First-principles data

bare monoclinic HfO₂(1̄11) slab, one impact of a neutral 50 eV Ar atom, 75° from the surface normal, b = 1.67 Å from Hf (0.9 Å below top) and b = 1.94 Å from O (0.4 Å below top), T_slab = 0 K, at the peak-force instant of the projectile by r²SCAN+rVV10 on r²SCAN geometries (remark: not checked against measurements; one trajectory, not a mean) -> potential energy V (zero for the slab at rest with the projectile far away) 5.65 eV
β-Si3N4(0001) with 6.0 NH2 and 6.0 NH per nm², one impact of a neutral 50 eV Ar atom, incident along the normal, on a line that passes 1.55 Å from H 0.1 Å above the top and 0.40 Å from H 0.8 Å below the top, slab at 0 K, at the moment of the greatest force on the projectile by r2SCAN (remark: not checked against measurements; one trajectory, not a mean) -> potential energy V (zero for the slab at rest with the projectile far away) 15.39 eV
free h-BN monolayer in vacuum, one impact of a neutral 35 eV Ar atom, incident along the normal, on a line that passes 0.71 Å from B at the top and 0.73 Å from N at the top, slab at 0 K, at the moment of the greatest force on the projectile by r2SCAN (remark: not checked against measurements; one trajectory, not a mean) -> potential energy V (zero for the slab at rest with the projectile far away) 16.11 eV
(100) surface of silicon, initially bare with p(2×2) buckled dimers, after addition of 10.2 chlorine atoms per square nanometer, one impact of a neutral 15 eV Ar atom, normal incidence at 0 K, aimed 0.1 Å off the highest Si, the path missing an Cl 1.0 Å above the top by 1.85 Å and a top-level Si by 0.10 Å, when the force on the projectile is largest by PBEsol on r²SCAN geometries (remark: not checked against measurements; one trajectory, not a mean) -> potential energy V (zero for the slab at rest with the projectile far away) 8.57 eV
a-SiO₂ (free OH areal density 1.4 nm⁻²), one impact of a neutral 35 eV Ar atom, impacting along the normal, in-plane distances 0.34 Å from O (0.6 Å below the top) and 1.46 Å from Si (1.2 Å below the top), at 0 K, when the force on the projectile peaks by PBEsol on r²SCAN geometries (remark: not checked against measurements; one trajectory, not a mean; a learned potential made the glass) -> potential energy V (zero for the slab at rest with the projectile far away) 10.98 eV
W(110) without adsorbates, one impact of a neutral 50 eV Ar atom, incident at 30° from the normal, on a line that passes 0.55 Å from W at the top and 0.63 Å from W 2.1 Å below the top, slab at 0 K, at the moment of the greatest force on the projectile by RPBE on r²SCAN geometries (remark: not checked against measurements; one trajectory, not a mean) -> potential energy V (zero for the slab at rest with the projectile far away) 35.53 eV